Computed values

Crystal & Space group & Case & Method & Remark & Result \\
\hline
NiCoHf3Si3 & #36 & - & SevenNet-l3i5 (machine-learned potential) & - & transverse speed of sound in a polycrystal 2.611 km/s; elastic Debye temperature 351.5 K \\
tetragonal rutile VO2(001) surface & - & film thickness 4.3 Å & DFT-LDA & - & magnetic moment 0.11 μB per atom \\
δ-GaSe & P63mc & sheet, 3 layers & DFT-LDA & - & electron effective mass 0.12 electron masses \\
Ge7C & P3m1 & In substituting for Ge (site 5 of 7), 1 in 28 & GGA-PBEsol & - & lattice constant a 3.829 Å; lattice constant c 12.84 Å; mean distance from the doped site to its nearest neighbour 2.168 Å; change in volume per atom 1.261 % \\
Hf3C2N(001) surface & #139 & film thickness 13.7 Å & r²SCAN & doubtful: it includes the strain energy of another functional's geometry & surface energy 1.97 J/m² \\
2H-WSe2 & #194 & neutral W vacancy defect, 24-atom cell, W-rich growth conditions & rev-vdW-DF2 & - & formation energy 4.61 eV \\
cubic TiSrO3 & - & Ga-for-Ti substitution, 1 in every 8 substituted & r2SCAN+rVV10 & - & substitution energy 6.06 eV \\
MgCdCl4 & - & atomically thin sheet & HSE & - & ionization energy 8.92 eV \\
TaBiS2Se2 & #8 & atomically thin sheet, 1L & DFT-LDA & - & density of states within about 0.2 eV of the Fermi level 0.229 states/eV per atom \\
NbZr2C2N & #164 & - & r2SCAN+SOC & - & density of states within about 0.4 eV of the Fermi level 0.248 states/eV per atom \\
Cu2Rh & #139 & - & GGA-PBEsol & - & formation energy 0.09 eV per atom \\
NbTiC2(10-10) surface & #166 & film thickness 5.4 Å & GGA-PBEsol & - & work function 4.06 eV \\
ZrHf3C4 & #65 & neutral C vacancy defect (next to 4 Hf and 2 Zr), 32-atom cell, μ_i = μ_i(pure element) & GGA-PBEsol & - & formation energy 1.25 eV \\
Mo4TaSc & #216 & Ti-for-Ta substitution, 1 in every 4 substituted & GGA-PBE & - & substitution energy 0.15 eV \\
CrTiC2 & #166 & Fe-for-Cr substitution, 1 in every 7 substituted & GGA-PBEsol & - & substitution energy 1.05 eV \\
Hg2CdSTe2(11-20) surface & #156 & film thickness 9.1 Å & HSE & - & ionization energy 5.72 eV \\
Ga2NAs & P3m1 & - & GGA-PBEsol & - & volume 16.6 Å³ per atom \\
LuYSe2F2(11-20) surface & #166 & film thickness 4.0 Å & GGA-PBE & - & mean distance to the nearest neighbour 2.434 Å; distance between the film's outermost nuclei 2.443 Å; shortest distance between two atoms 2.191 Å \\
SnGe2SiO8 & #5 & Ga-for-Ge substitution, 1 in every 4 substituted & GGA-PBE & doubtful: it includes the strain energy of another functional's geometry & substitution energy 1.79 eV \\
LaNaTe2(10-10) surface & #166 & film thickness 5.3 Å & PET-OMat-S+D3(BJ) (machine-learned potential) & - & surface energy 0.66 J/m² \\
B2 TiRu & Pm-3m & Sc substituting for Ti, 1 in 16 & r²SCAN & - & lattice constant a 3.078 Å; mean distance from the doped site to its 8 nearest neighbours 2.709 Å; change in volume per atom 0.785 % \\
ScBa6Na & #187 & - & GGA-PBE & - & lattice constant a 8.439 Å; lattice constant c 6.872 Å \\
SnZn4GeSi2N8 & #1 & - & PET-MAD-S 1.6 (machine-learned potential) & - & volume 11.3 Å³ per atom \\
Zn4SSe3(11-20) surface & #160 & film thickness 7.9 Å & SevenNet-l3i5+D3(BJ) (machine-learned potential) & - & surface energy 0.61 J/m² \\